Calculated properties

r2SCAN gives an orthorhombic CsNb₂O₄(100) slab in Pmm2 (slab: large) a CO adsorption energy (r2SCAN) of -0.21 eV. r²SCAN+U predicts that rhombohedral NaNiVO₄ in R3̄ has a largest site-resolved magnetic moment of 1.68 μ_B, a saturation magnetization of 0.00 T and a FM stabilisation energy against the most favourable competing order of -24 meV per magnetic atom. HSE06 predicts that stannite Cu₂ZnSnS₄ has a calculated minimum direct band gap of 1.19 eV and a calculated Eg (with SOC) of 1.18 eV. r²SCAN+rVV10 predicts that orthorhombic ZnInAsSe₃ in Pmn2₁ has a mean atomic volume of 26.6 Å³/atom. r2SCAN gives cubic LiNiAl₂ in Fm3̄m a modulus of elasticity in shear of 80 GPa and a Young's modulus of elasticity of 195 GPa. r2SCAN predicts that monoclinic Au₂SnWO₆ in C2 has a ρ of 8.21 g/cm3, a decomposition energy ΔEd (compound minus competing phases) of 181 meV/atom and an atomization energy per atom of 4.84 eV/atom. r2SCAN gives hexagonal BaMg₃₀B₄₂ in P6̄2m a total magnetic moment per atom of 0.00 μB per atom. r²SCAN+U gives Co2Mn4O11 in P-1 a mean atomic volume of 9.1 Å³/atom. HSE06 gives rhombohedral BaCaHf₂O₆ in R3 a mean atomic volume of 13.9 Å³/atom. r2SCAN predicts that a Hᵢ center in trigonal Hf₃TaFe₈ in P3m1 has a H-induced change in net cell magnetic moment (one atom added) of 0.58 μ_B and a drop in the cell's total magnetization with one H atom added of -0.58 μ_B. r2SCAN gives Hf15Ga5Sn4 in Cmcm a mean atomic volume of 20.5 Å³/atom. r2SCAN gives the (1-11) surface of Ag23PbHgO4(PO4)7 in P1 (remark: may be polar) a surface energy σ of 0.51 J/m2.